When rhombohedral BiGaO₃ (space group R3c, No. 161) is calculated with r2SCAN (remark: signs depend on the cell's orientation), the Pockels coefficient (r51) is 9.62 pm/V, the Pockels coefficient (r33) is 9.23 pm/V, the Pockels coefficient (r13) is 9.05 pm/V and the Pockels coefficient (r22) is 3.39 pm/V.
We ran r2SCAN on monoclinic Cs₃VO(CO₃)(O₂)₂ (space group Cm, No. 8) (remark: signs depend on the cell's orientation) and found that its Pockels coefficient (r51) is -3.86 pm/V, its Pockels coefficient (r13) is -2.94 pm/V, its Pockels coefficient (r33) is -1.91 pm/V, its Pockels coefficient (r31) is -1.74 pm/V, its Pockels coefficient (r62) is 1.48 pm/V and its Pockels coefficient (r11) is -1.36 pm/V.
When monoclinic Li₂SnSe₃ (space group Cc, No. 9) is calculated with r²SCAN and r²SCAN+rVV10 (remark: signs depend on the cell's orientation), the Pockels coefficient (r51) is 0.84 pm/V, the Pockels coefficient (r23) is 0.59 pm/V, the Pockels coefficient (r31) is -0.46 pm/V and the Pockels coefficient (r62) is 0.36 pm/V.
We ran r2SCAN on monoclinic Ag₃SiF₇ (space group Cm, No. 8) (remark: signs depend on the cell's orientation) and found that its Pockels coefficient (r42) is 0.56 pm/V, its Pockels coefficient (r13) is -0.40 pm/V, its Pockels coefficient (r62) is 0.35 pm/V and its Pockels coefficient (r33) is -0.05 pm/V.